Calculated properties

Within CAM-B3LYP, Sr2CrNbO6 (C2/m) (+3% uniaxial strain along [010]) (remark: not the ground state) is found to have an atomic volume of 12 A^3/atom.